DFT results

With HSE, we obtain for a-In-Zn-O with an In:Zn atomic ratio of 1:5 (remark: a learned potential made the glass; not checked against measurements) an average electron effective mass of 0.237 mₑ. With ωB97M-V/SMD//B3LYP-D4, we obtain for the solution-phase reaction H3PO4 + Si(OH)(SiH3)3 → Si(OH)(SiH3)2(OP(O)(OH)2) + SiH4 (solvent: water) (solutes in molecular (undissociated) form, 1 M in pure water, implicit solvation only) (remark: checked against only a few measurements) a free energy of reaction ΔGr (T = 25 °C) of -96.2 kJ/mol and a ΔE_elec of reaction of -98.9 kJ/mol. Calculations on the vapor-phase abstraction reaction of MoF5 with hydrogen atoms producing MoF4 and HF with transition-state theory with Eckart tunneling on ωB97M-V//ωB97X-D3(BJ) (remark: not checked against measurements) yield a log10 k_HPL at 100 °C (k in cm³/molecule/s) of -16.8, a log10 k_HPL at 200 °C (k in cm³/molecule/s) of -15.6, a log10 k_HPL at 300 °C (k in cm³/molecule/s) of -14.8 and a log10 k_HPL at 400 °C (k in cm³/molecule/s) of -14.2. With r²SCAN, we obtain for wurtzite GaN with Ca on 8.33% of the cation sites and Si on 8.33% of the cation sites (stress-free, one quasi-random Ga40Ca4Si4N48 cell) (remark: not checked against measurements) an open-circuit longitudinal sound velocity along the c axis of 7.88 km s⁻¹.